In the lab, In0.5Ga0.5P (phase not stated) shows a band gap of 1.83 eV (p-type).
Task: estimate the HSE06@PBE result for trigonal ordered In$_{0.5}$Ga$_{0.5}$P in P3m1, No. 156.
Answer: computed band gap 1.30 eV